Computed values

We ran r2SCAN with HSE06 band edges on interstitial Fe in ZnInGaO4 in R3m (in the growth that favours it most, with chemical potentials relative to the elements of 0 eV for Fe) (remark: a lower state may be missing; not checked against measurements) and found that its E_form at the VBM (q = +2) is -2.76 eV and its E_form at the VBM (q = +1) is 0.14 eV.